We ran RPBE on Ag substituting for Ru at the Σ3 (111)[1-10] symmetric tilt grain boundary in CsCl-type RuAl (1.62 solute atoms per nm²) (remark: not checked against measurements; the solute's site lies off the boundary plane) and found that its segregation energy at the most favourable site relative to the corresponding bulk RuAl site, negative if bound is 0.24 eV.
We ran rev-vdW-DF2 on the reaction MoF5* + SiCl3* → MoF4* + SiCl3F* on tetragonal MoSi2(110) with a mixed Mo/Si termination (remark: this method puts whole depositions too far uphill) and found that its reaction energy for separately adsorbed reactants and products is -0.99 eV.
We ran ωB97X-D3(BJ) on the saddle point for the gas-phase RhF6 + Zn(C2H5)2 → Rh(C2H5)F5 + Zn(C2H5)F ligand-exchange reaction (quartet path, step 2 of 2) and found that its imag. freq. (abs. value) is 224 1/cm, its Rh–C bond length (additional bond between the reactants) is 2.79 angstrom, its Mayer bond order of the extra rhodium–carbon bond connecting the two reactant fragments is 0.15, its d(F–Zn) of the shorter extra bond linking the two reactants is 1.98 angstrom, its F-Zn Mayer bond index for the shorter of the additional bonds between the reactant fragments is 0.34 and its F···Zn separation in the longer of the additional bonds joining the reactants is 2.00 angstrom.
When the reaction (MeCp)* + O* → cyclo[C(CH2)CHCHCHCH]* + OH* on Rh(100) is calculated with rev-vdW-DF2, the transition-state C–H bond length for the bond being broken is 1.44 angstrom, the H···O distance in the TS geometry (bond making) is 1.43 angstrom, the magnitude of the imaginary vibrational wavenumber at the saddle point, slab kept rigid is 1336 1/cm, the net Bader charge of the adsorbate at the transition state is -0.76 e and the ZPE correction to Ea,fwd is -0.13 eV.
We ran r²SCAN+rVV10 on the reaction Si-H* + La(iPrCp)3 → Si-La(iPrCp)2* + iPrCpH (ligand exchange on a hydrogen-ended surface) on Si(100)-(2×1), with one H on each dimer atom (1.18 nm² cell) (remark: crowded by its periodic images) and found that its TS bond length of the new H-C bond is 1.37 angstrom, its TS bond length of the new La-Si bond is 3.57 angstrom, its TS bond length of the scissile Si-H bond is 1.97 angstrom, its La-C distance at the transition state (a bond that the reaction breaks, shortest of 5) is 2.93 Å, its La-C distance at the transition state (a bond that the reaction breaks, longest of 5) is 2.99 Å and its lower limit of the transition-state imaginary vibrational frequency is 781 1/cm.
When an O vacancy complexed with a F-on-O substitution in zircon (ZrSiO4) (charge -2, spin 1/2, about Cs symmetry, nucleus: O with 1 Si at 1.63 Å and 2 Zr at 2.06 to 2.34 Å, 2.34 Å from the atom with the most spin, mean of 2 alike) is calculated with r²SCAN on HSE06 geometries (remark: in a test radical the isotropic part was over 25% off the all-electron value), the ¹⁷O Fermi contact term is -2.16 MHz and the axial component of the ¹⁷O hyperfine tensor, (A∥ − A_iso)/2 is -2.39 MHz.
We ran r²SCAN+rVV10 on the reaction Hf* + Cl* + CH3COOH(g) → Hf(CH3COO)* + HCl(g) at a top Hf atom (originally bonded to 4 O and 3 Cl) on chlorinated monoclinic HfO2(-111) surface at a Cl coverage of 9.2 nm⁻² (1.31 nm² surface cell) (remark: not checked against measurements; includes the strain of a crowded layer; may include a rearrangement of the surface) and found that its ΔE of ligand uptake is -0.97 eV.
When the band of the In-O stretch of OH bonded to Ga and In (mixed with the skeletal bend at OH bonded to Ga and In; skeletal bend at Mo bonded to Cl and four O; one mode per cell) at the reacting site before the step O-MoO2Cl* + H2O → O-MoO2(OH)* + HCl (earlier: MoO2Cl2 binds at O-H and loses Cl as HCl) on amorphous InGaZnO4 with 6.9 OH per nm² (1.2 nm² cell) is calculated with r²SCAN+rVV10 (remark: such values missed their lab check in r2SCAN+rVV10; one small patch, and a learned potential made the glass; less sure, as it couples to atoms that were held), the harmonic normal-mode frequency is 407 1/cm and the harmonic frequency with H replaced by D is 402 1/cm.
We ran r²SCAN on HSE06 geometries on a La-on-Al substitution complexed with a F-on-O substitution in alpha-aluminium oxide (charge 0, spin 1/2, about C1 symmetry, nucleus: O with 4 Al at 1.87 to 2.01 Å, 2.01 Å from the atom with the most spin) (remark: this charge is never the stable one; in a test radical the isotropic part was over 25% off the all-electron value) and found that its ¹⁷O Fermi contact term is -46.2 MHz and its axial component of the ¹⁷O hyperfine tensor, (A∥ − A_iso)/2 is -4.44 MHz.
When a Mg-on-Ga substitution complexed with a Fe-on-Ga substitution in β-gallia [C2/m] (charge -1, spin 5/2, on the Ga site with 6 O at a mean 2.00 Å and the Ga site with 6 O at a mean 2.00 Å, about C1 symmetry, nucleus: O with 2 Ga at 1.83 to 1.93 Å and 1 Fe at 1.99 Å, 1.99 Å from the atom with the most spin) is calculated with PBEsol on HSE06 geometries, the ¹⁷O Fermi contact term is -13.4 MHz, the axial component of the ¹⁷O hyperfine tensor, (A∥ − A_iso)/2 is -2.19 MHz, the nuclear quadrupole coupling constant of ¹⁷O is 4.04 MHz and the ∫(ρ↑ − ρ↓) dV over the atom's Voronoi cell is 0.152 electrons.
We ran r²SCAN on a recoiling Si atom in SiC [P63mc] (4H polytype, on one of the polytype's inequivalent sites, bonded to 4 C, 192-atom cell at 0 K, kicked about 3° off [11-20], 37° from pointing at a bonded neighbour, on a line that passes 0.2 Å from the Si atom 3.1 Å ahead, one trajectory after a recoil of 56.3 eV) (remark: not checked against measurements) and found that its E_stored (relaxed defect configuration) is 11.78 eV.
When a Ga atom (bonded to 5 O; to 4 O without the defect; 2.43 Å from the defect) at interstitial H (charge +1; as a hydroxyl; nearest metals Ga at 2.3 Å, Ga at 2.4 Å, In at 2.5 Å, Ga at 3.0 Å and In at 3.0 Å) in amorphous In-Ga oxide (In:Ga = 1:2) is calculated with HSE06 on r²SCAN geometries (remark: such values missed their lab check; a learned potential made the glass), the ⁷¹Ga quadrupole coupling C_Q (eQV_zz/h) is -16.8 MHz.